tetragonal TiFeCoCu in #99 was studied in GGA-PBE, where its crystal density equals 7.458 g/cm³, its mean nearest-neighbour distance equals 2.516 Å, its lattice parameter along the a axis equals 3.073 Å, its c-axis lattice parameter equals 5.333 Å and its Cu-site bond length averaged over the 14 nearest neighbours equals 2.730 Å.
When AlTaO4 (alumotantite, Pbcn) is measured, the density is 7.47 g/cm³. orthorhombic AlTaO<sub>4</sub> (aluminium tantalate) in #65 was studied in GGA-PBEsol, where its crystal density equals 7.269 g/cm³, its mean nearest-neighbour distance equals 1.942 Å, its lattice parameter along the a axis equals 6.390 Å, its b-axis length equals 6.517 Å, its c-axis lattice parameter equals 2.983 Å and its minimum distance from Al to any other atom equals 1.930 Å.